| formula | space group | system | theory | remark | result |
|---|---|---|---|---|---|
| NaCl-type ThS | - | - | r2SCAN+SOC | doubtful | Fermi-surface average of vF 5.273 10⁵ m/s |
| AuAg | Pmmn | (010) surface, 8.1 Å film | revPBE | doubtful: it includes the strain energy of another functional's geometry | surface formation energy 0.62 J m-2 |
| Cd5SSe4 | Imm2 | neutral S-on-Se antisite (site 2 of 2), 30-atom cell | HSE03 | - | theoretical largest gap near EF 1.406 eV; theoretical E_LUMO − E_HOMO 1.406 eV |
| Mg2TiGeO6 | R3 | - | LDA | - | formation energy -2.80 eV/atom |
| WMoSe2Te2 | P3m1, no. 156 | As_Se defect (next to 3 W), 25% As substitution | r2SCAN | doubtful: the moment doesn't fit the electron count, so bands are partly filled on this k-mesh | total magnetization of the cell 0.569 Bohr magnetons; highest spin magnetic moment among all atomic sites 0.260 Bohr magnetons |
| MgCdZnO3 | Cm, no. 8 | Ni_Zn defect, substituted fraction x = 1/6 | PBEsol | - | total magnetization of the cell 2.074 Bohr magnetons; highest spin magnetic moment among all atomic sites 1.490 Bohr magnetons |
| CsKAgBiI4Br2 | I-4m2, no. 119 | - | PBEsol | - | mean atomic volume 39.6 Å³ per atom |
| marcasite-type RuP2 | Pnnm | neutral P interstitial, 24-atom cell | r2SCAN | - | largest atomic shift in the host crystal 0.496 Å |
| ordered Ga0.25Al0.75N | Pm, no. 6 | O_N defect (site 1 of 4), substituted fraction x = 1/16 | PBE | - | total magnetization of the cell 0.968 Bohr magnetons; highest spin magnetic moment among all atomic sites 0.247 Bohr magnetons |
| WMoC | P3m1 | (11-20) surface, 6.1 Å film | vdW-DF | - | E_vac − EF 4.00 eV |
| CoTiF6 | Fm-3m, no. 225 | Va_Co^0 defect, 32-atom simulation cell | r2SCAN+rVV10 | not the ground state | density of states within about 0.4 eV of the Fermi energy 0.257 states/eV per atom; DOS spin polarization near EF -99.99 %; total magnetization of the cell 11 Bohr magnetons; highest spin magnetic moment among all atomic sites 2.977 Bohr magnetons |
| ordered FeGe0.5Si0.5 (100) | P2_1, no. 4 | 4.6 Å thin film | PET-OMat-S (machine-learned potential) | - | surface formation energy 1.44 J m-2 |
| InGa2AsSb2 (11-20) | P3m1, no. 156 | 6.5 Å thin film | PBE+D3(BJ) | doubtful: it includes the strain energy of another functional's geometry | surface formation energy 0.67 J m-2 |
| InAlAsSb | Pm, no. 6 | - | PBE | - | mean atomic volume 29.7 Å³ per atom |
| InGa2As2Sb | P3m1, no. 156 | Bi_Sb defect, substituted fraction x = 1/4 | LDA | - | substitution energy 0.47 eV |
| RhPb2 (101) | I4/mcm, no. 140 | 4.5 Å thin film | r2SCAN | - | density of states within about 0.2 eV of the Fermi energy 0.764 states/eV per atom |